Simulation summary

r2SCAN+rVV10 run on KGe30MoTe8Se24 (space group Cm) finished: density = 5.52 g/cm³, energy above competing phases = 94 meV/atom, cohesive energy = 3.50 eV/atom